Simulation summary

## ZrHf₂C₃ (P-3m1)
WC results
remark: doubtful: it includes the strain energy of another functional's geometry
formation energy: -1.05 eV/atom

## AlGaO₃ (R3m), V_Ga× defect (6-fold site), cell size N_atoms = 40
DFT-PBEsol results
net spin moment of the cell: 2.999 μB
largest spin moment on one atom: 0.393 μB

## polar orthorhombic HfO₂ (Pca2₁), Nb_Hf defect, 1 out of 8
DFT-PBEsol results
lattice constant a: 5.217 Å
lattice constant b: 5.002 Å
lattice constant c: 5.037 Å
mean distance from the doped site to its 7 nearest neighbours: 2.115 Å
change in volume per atom: -0.610 %

## (111)-oriented Cu3Au-type Rh₃Hf surface, 4.5 Å thin film
RPBE results
remark: doubtful: it includes the strain energy of another functional's geometry
surface energy: 1.94 J/m2

## AlAs, (110)-oriented slab, t ≈ 8 Å, outermost As atoms replaced with P
DFT-HSE06 results
ionization potential: 6.01 eV

## D023-Ga₃Zr
WC results
density of states within about 0.2 eV of the Fermi level: 0.256 states/eV per atom

## GeSb₂Se₄ (R-3m)
DFT-PBEsol results
remark: doubtful
density of states within about 0.2 eV of the Fermi level: 0.340 states/eV per atom

## CsCl-type AlIr, Al_Ir× defect, 64-atom supercell, Al-rich conditions
MACE-MPA-0 (machine-learned potential) results
formation energy: 0.46 eV

## Sb₄SeTe₅ (C2/m), free-standing 2D crystal, 2-layer-thick film
DFT-r2SCAN results
computed band gap: 0.53 eV

## NiCoCr₂Sb₂ (R3m)
DFT-PBEsol results
density of states within about 0.4 eV of the Fermi level: 0.863 states/eV per atom
spin polarisation near the Fermi level: 92.47 %
largest spin moment on one atom: 2.804 μB

## Ga₃Ti (Pm-3m), Ti_Ga× defect, cell size N_atoms = 32
DFT-PBEsol results
density of states within about 0.4 eV of the Fermi level: 0.519 states/eV per atom

## CdHgS₂ (Cm), Ga_Cd defect (site 2 of 3), 1 out of 9
DFT-r2SCAN results
computed widest gap near the Fermi level: 0.507 eV
computed gap between filled and empty levels: 0.000 eV

## CrGaO3 (R3c), Ge substituting for Ga, 25% Ge
DFT-PBEsol results
remark: doubtful: the moment doesn't fit the electron count, so bands are partly filled on this k-mesh
computed widest gap near the Fermi level: 1.097 eV
computed gap between filled and empty levels: 0.000 eV

## Mg2SSe (P4/mmm), (110) surface, 5.3 Å film
DFT-r2SCAN results
ionization potential: 5.95 eV

## (001)-oriented rock-salt PbSe surface, 15.4 Å thin film
DFT-PBEsol results
electron affinity: 3.86 eV
expt.: PbSe (Fm-3m): electron affinity = 4.2 eV

## (100)-oriented NiRu₂Si₆ surface (Immm), 5.8 Å thin film
DFT-r2SCAN results
work function: 4.85 eV

## SnSSe (Pm), free-standing 2D crystal, 2-layer-thick film
DFT (LDA) results
remark: doubtful
ionization potential: 6.14 eV

## MgCdZnO3 (Cm), neutral Cd vacancy (site 1 of 2), 36-atom cell
PBE+D3 results
net spin moment of the cell: 2 μB
largest spin moment on one atom: 0.411 μB

## CaMg2Sb2 (P-3m1), (10-11) surface, 7.1 Å film
DFT-HSE06 results
ionization potential: 5.25 eV

## ZrTe₂ (P-3m1), free-standing 2D crystal, 1-layer-thick film
PBE+rVV10L results
work function: 4.88 eV

## ScCu3In2O6 (C2/m), (010) surface, 14.8 Å film
DFT-PBEsol results
surface energy: 0.96 J/m2

## (010)-oriented Al₅Cu₃Rh₂ surface (Cm), 6.1 Å thin film
MACE-MPA-0 (machine-learned potential) results
surface energy: 1.42 J/m2

## PtNi (R-3m)
MEAM (force field) results
volume: 13.2 Å³/atom

## Sn₄Cu₂AuCo (P3m1)
PET-OMat-S (machine-learned potential) results
elastic constant C44: 39.80 GPa